Simulation summary

## SrZrTe6 (Amm2), sheet, 1 layer
DFT-LDA results
density of states N(E) averaged over approximately EF ± 0.2 eV: 0.361 states/eV per atom

## FeB-type titanium monosilicide(001) (Pnma), 7.4 Å film
DFT-LDA results
surface energy σ: 2.86 J/m²

## Ga5AsSb4(100) (Imm2), 8.7 Å film
SevenNet-0 (machine-learned potential) results
surface energy σ: 0.38 J/m²

## Al4P3As (Cm), (010) surface, 9.8 Å film
r2SCAN meta-GGA results
EA: 4.54 eV

## ZnO (P42/mnm), P substituting for O, 1 in 16
RPBE results
total magnetic moment per cell: 1 μ_B
largest local magnetic moment (spin contribution): 0.467 μ_B

## GeSiO4 (Pmn21), (100) surface, 4.2 Å film
DFT-LDA results
VBM depth below vacuum: 7.54 eV

## MgCd3Cu8 (P-4m2)
MACE-MPA-0 (machine-learned potential) results
arithmetic mean of the Voigt and Reuss shear moduli: 35.55 GPa
polycrystalline Young's modulus (Hill): 94.07 GPa
maximum phonon frequency at Γ (simulation cell): 272.2 cm-1
alloy formation enthalpy from the Fd-3m parent compounds MgCu2 and CdCu2: -10.82 meV/atom
isotropic Poisson ratio (VRH): 0.323
longitudinal acoustic velocity (polycrystalline average): 4.093 km s⁻¹

## Hf2TiCN2 (P3m1), V_N^{0} defect (site 4 of 4), 36-atom cell, from the pure elements
GGA-PBE results
E_form: 3.23 eV